Crystal, Symmetry, Method, Result
BaHfGeO5, "C2/c, no. 15", r2SCAN meta-GGA, quadrupole coupling size (Hf) 3519 MHz; highest NQR line (Hf) 736 MHz; field gradient Vzz (Ge) -1.55 ×10²¹ V/m²; field gradient's asymmetry (Ge) 0.54; quadrupole coupling size (Ge) 7.34 MHz; highest NQR line (Ge) 1.19 MHz
HfSnSe3, "P2_1/m, no. 11", r2SCAN+rVV10, shear modulus 16.3 GPa; Young's modulus 41.7 GPa; Poisson ratio 0.28; density 6.61 g/cm³; hydrostatic bulk modulus 28.4 GPa; universal anisotropy index 2.4